Calculated properties

Task: estimate the DFT (r2SCAN) result for Ti4N5 [C2/m].
Answer: bulk elastic modulus 246 GPa

Q: What does r2SCAN+rVV10 give for Bi2Th [P4/nmm]?
A: The bulk elastic modulus is 72 GPa.

Q: What does DFT (r2SCAN) give for NiLaBN [P4/nmm]?
A: The bulk elastic modulus is 158 GPa.

Task: estimate the r2SCAN+rVV10 result for Sn2Cu [Fm-3m].
Answer: bulk elastic modulus 76 GPa